Calculated properties

Q: What does G0W0@ωB97X-D3(BJ)//ωB97X-D3(BJ) give for gaseous HfCp2H (name: bis(cyclopentadienyl)hydridohafnium) (remark: not checked against measurements)?
A: The binding energy of occupied level 13, counted from the highest, with levels of like energy grouped is 38.7 eV and the binding energy of occupied level 14, counted from the highest, with levels of like energy grouped is 39.2 eV.

Q: What does G0W0@ωB97X-D3(BJ)//ωB97X-D3(BJ) give for gaseous Se(OiPr)2 (name: diisopropoxoselenium)?
A: The binding energy of occupied level 13, counted from the highest, with levels of like energy grouped is 15.7 eV, the binding energy of occupied level 14, counted from the highest, with levels of like energy grouped is 17.0 eV, the binding energy of occupied level 15, counted from the highest, with levels of like energy grouped is 19.1 eV and the binding energy of occupied level 16, counted from the highest, with levels of like energy grouped is 19.4 eV.